a 4-atom Ru cluster on α-cristobalite SiO2(101) with 4.9 Cl per nm², unreacted with the surface by rev-vdW-DF2 (remark: the same calculation in r2SCAN+rVV10 missed its lab check; may include a change of the surface itself; rests on an intact structure that is metastable against reacting with the surface; the flat form may be barely stable, or a saddle; the flat form isn't level) → energy change on going from the flat-lying to the heaped or upright form -0.03 eV
tantalum interstitial in amorphous Ni50Zr50, seeded in the largest open-volume sites and relaxed, site-averaged by r2SCAN meta-GGA (remark: a learned potential made the glass) → net atomic charge of Ta at its resting site from Bader analysis 0.09 e, V_B(Ta), relaxed site 19.8 Å³, atomic magnetic moment of Ta at a local energy minimum 0 Bohr magnetons, separation of the tantalum atom from its closest neighbor in the relaxed state 2.48 Å
the reaction CoH(PF3)4* → Co(PF3)4* + H* on Si-terminated CoSi2(111) precovered with 4.7 I per nm², 1.49 nm² cell by RPBE//rev-vdW-DF2 → apparent activation barrier, referenced to the gas-phase reactant 2.13 eV, transition-state energy relative to that on the clean surface, both referenced to the gas phase 0.53 eV
wurtzite ZnO, rhodium atom occupying a zinc lattice site, charge +1, spin 1, about C3v symmetry, nucleus: Zn with 4 O at 1.94 to 2.01 Å, 2.99 Å from the atom with the most spin, mean of 3 alike by DD-PBE0 on HSE06 geometries (remark: the isotropic part lacks core polarization) → isotropic hyperfine coupling constant of ⁶⁷Zn -1.81 MHz, b(⁶⁷Zn) (hyperfine convention A∥ = a + 2b) 0.12 MHz
reaction ScCp2Cl(g) + SiH3CH3(g) → ScSi(s) + 29/14 CpH(g) + 9/14 CH4(g) + HCl(g) by ωB97M-V with measured sublimation enthalpies and rev-vdW-DF2's formation energy of the solid (remark: this method missed its lab check) → enthalpy of reaction at 298 K 2.68 eV
B at the Ru(0001)/N-terminated wurtzite AlN(000-1) coincidence interface, site of lowest segregation energy, one solute atom per 0.76 nm², near-coincidence match of 4:3 surface cells, in-plane rotation 30°, misfit accommodated by straining AlN 0.5% and 0.5% by r2SCAN meta-GGA (remark: an idealized interface, with no sites tried inside the AlN) → d_min(B-N) at the B solute 1.43 Å, net atomic charge of the B solute (Bader) 0.82 e, Voronoi cell volume of the B solute 9.2 Å³
gaseous SiMeBr, name: bromo(methyl)silicon by binary-encounter-Bethe (BEB) theory on G0W0 levels//ωB97X-D3(BJ) (remark: not checked against measurements) → position of the maximum in the electron ionisation cross-section 60 eV
ScF3(100) at its fivefold site, ligand transfer F* + In(CH3)3 → CH3* + InF(CH3)2, which hands CH3 to a top Sc atom (originally bonded to 5 F), surface unit cell of 1.62 nm² by HSE06-D3(BJ)//r2SCAN+rVV10 (remark: r2SCAN+rVV10 missed its lab check on barriers; no saddle was found; the product has a lower form) → E_a from the adsorbed state 3.43 eV
gas-phase abstraction MoHCp(CO)3 + CH3 → MoCp(CO)3 + CH4 by ωB97X-D3(BJ) → Hirshfeld stockholder charge on the first product's molybdenum atom 0.32 e, C-H bond length in the second product (bond formed by the reaction) 1.10 Å, Mayer bond order between the newly bonded C and H atoms in the second product 1.00, Hirshfeld partial charge q(C) in the second product -0.17 e
amorphous phase of In-Ga-Zn-O with 2:1:3 cation stoichiometry, 20 non-hydroxyl O atoms (those within 4 Å of the defect) at an O vacancy with two H 3.6 and 3.9 Å away (charge +2; as one H on metal and a hydroxyl; the missing O was bonded to 1 In and 3 Zn; the metals nearest to the vacant site are Zn at 1.7 Å, Zn at 2.2 Å, Zn at 2.2 Å, In at 2.5 Å and Zn at 3.0 Å) by r2SCAN meta-GGA (remark: not checked against measurements; a learned potential made the glass; without the cell's charged background, about 0.2 eV higher per unit of positive charge) → average O 1s XPS binding-energy shift (initial-state approximation, referenced to the same atoms without the defect) 0.12 eV
monoclinic HfO2 (P21/c), Sr on Hf's site next to a vacancy of O, in its lowest form at each charge by HSE06 hybrid DFT (remark: not checked against measurements) → defect relaxation volume in charge state -2 at E_F = E_VBM 10.2 Å³, relaxation volume in charge state -2 with the Fermi level at the conduction band minimum 10.1 Å³, ∂E^f/∂ε_biax, (001) plane, tensile ε > 0, q = -2, E_F = VBM -265 meV/%, ∂E_form/∂ε for [100] uniaxial loading with free lateral relaxation, tensile strain positive, charge -2, Fermi energy at the VBM -125 meV/%
HfZrO4 (Pc), Ti on Hf's site next to interstitial H, polar orthorhombic phase, Hf and Zr in alternate (001) planes, charge -3, C1 symmetry, atom: the defect's H, with 1 Zr, 1 Hf and 5 O as neighbours by r2SCAN meta-GGA → single-atom spring constant k_max along the stiffest direction with all other atoms clamped 8.71 eV/Å², on-site force constant along the intermediate principal axis (all other atoms fixed) 6.82 eV/Å², smallest eigenvalue of the on-site force-constant matrix with all other atoms held fixed 3.91 eV/Å², E_ZP(H) − E_ZP(D) in the harmonic approximation 70 meV
As_Ga centre near the interface of HfO2-capped GaAs(110), depth 1.1 Å into GaAs from interface 2 (bottom GaAs(110)/HfO2 interface), bonded to 3 As and 1 O by r2SCAN meta-GGA (remark: one site in one model; includes a wider rearrangement of the stack; the defect moves or rebonds away from this site; not converged with the cell's size; the same calculation in HSE06 missed its lab check) → (0/-2) charge transition level above the VBM of GaAs 0.64 eV
indium interstitial in amorphous In2O3, +3 charge state, Fermi level at the middle of the gap, averaged over supercells using the most stable site in each by r2SCAN meta-GGA (remark: not checked against measurements; a learned potential made the glass; the glass settled further in some cells) → heat of solution relative to bulk In -4.00 eV, E_sol (ref. free In atom) -6.40 eV
ZrSi2 (Cmcm), S_i migration, host Si pushed off its site and replaced by S in the relaxed initial state by r2SCAN meta-GGA (remark: not checked against measurements) → diffusion barrier in the (010) plane without zero-point correction 1.15 eV, ZPE-corrected diffusion barrier in the (010) plane 1.13 eV
wurtzite GaN (P63mc), defect pair of a phosphorus atom occupying a nitrogen lattice site and a nitrogen vacancy, charge 0, Cs symmetry, local vibrational mode: the 2nd highest of 3, mainly a stretch of Ga-P, in a phonon gap by r2SCAN meta-GGA (remark: its lab check passed, but had no case like this) → harmonic wavenumber 450 cm⁻¹